formula & symmetry & system & functional & remark & distance between Br and its 4 nearest Ge neighbours [Å] \\
\hline
diamond-cubic Ge & Fd-3m, cubic & substitutional Br impurity (BrGe), charge +1 & HSE06 & rough, as its electronic state depends on the k-points & 2.76 \\